According to r2SCAN+rVV10, monoclinic (P21/c) ZrO2 with Mg on 6.25% of the cation sites and Nb on 12.5% of the cation sites (stress-free, one quasi-random Zr26Nb4Mg2O64 cell) has a Q_Bader(Nb), mean of 2.86 e, a Q_Bader(Zr), mean of 2.68 e, a Q_Bader(Mg), mean of 1.78 e and a Q_Bader(O), mean of -1.32 e.